Computed values

crystal	symmetry	case	functional	remark	formation energy [eV]
Ge8S3SeTe4	P1	neutral F interstitial, 32-atom cell, from the pure elements	hybrid DFT (HSE06)	doubtful: it includes the strain energy of another functional's geometry	-2.1
SrIn2SnO6	R3	neutral In vacancy (site 2 of 2), 40-atom cell, from the pure elements	DFT (PBEsol)	-	8.0
Sn2Si2Ge3	P1	neutral missing Si atom (VSi) (site 2 of 4), 42-atom cell, from the pure elements	MACE-MPA-0 (machine-learned potential)	-	0.8
WSe6ICl6	P-1	neutral Cl-on-Se antisite (site 3 of 3), 28-atom cell, from the pure elements	rVV10	-	-0.4
Nb5Ta3As3P5	Cm	neutral interstitial H (H_i), 32-atom cell, from the pure elements	DFT (r2SCAN)	-	-0.1
intermetallic Ir5In3	Cmmm	neutral missing In atom (VIn) (next to 4 In and 8 Ir), 32-atom cell, In-rich	DFT (r2SCAN)	-	2.3
Zn2Cd2SSe3	P3m1	neutral missing Zn atom (VZn) (next to 4 Se), 32-atom cell, from the pure elements	DFT (r2SCAN)	-	3.8
LaIrSb	P31m	neutral Sb-on-Ir antisite (next to 6 La and 3 Sb), 27-atom cell, from the pure elements	BLYP	doubtful: it includes the strain energy of another functional's geometry	2.7
Nb2WSi6	C222	neutral Nb-on-W antisite, 36-atom cell, from the pure elements	mBEEF	doubtful: it includes the strain energy of another functional's geometry	-0.9
SnW3S4Se4	Pm	neutral antisite Sn on the W sublattice (SnW) (next to 1 S and 5 Se), 24-atom cell, from the pure elements	DFT (r2SCAN)	doubtful: it includes the strain energy of another functional's geometry	4.1
barium strontium vanadium oxide Ba2SrV2O8	R-3m	neutral O interstitial (O_i), 26-atom cell, from the pure elements	hybrid DFT (HSE06)	-	4.0
rubidium gallium bismuth hydride RbGaBiH	P3m1	neutral missing Ga atom (VGa), 36-atom cell, from the pure elements	DFT (r2SCAN)	doubtful	1.4
intermetallic WMo11	Immm	neutral missing Mo atom (VMo) (site 5 of 5), 24-atom cell, W-rich	DFT (PBEsol)	-	3.3
Ta2IrAl3	P63/mmc	neutral Ir vacancy, 36-atom cell, from the pure elements	hybrid DFT (HSE06)	doubtful: it includes the strain energy of another functional's geometry	3.6
hafnium zirconium tin sulfide HfZrSn2S8	C2/m	neutral antisite Hf on the Sn sublattice (HfSn), 24-atom cell, from the pure elements	DFT (PBEsol)	-	-3.7
InGa4AlSb6	P2	neutral In-on-Ga antisite (site 2 of 2), 24-atom cell, from the pure elements	DFT (LDA)	doubtful: it includes the strain energy of another functional's geometry	0.0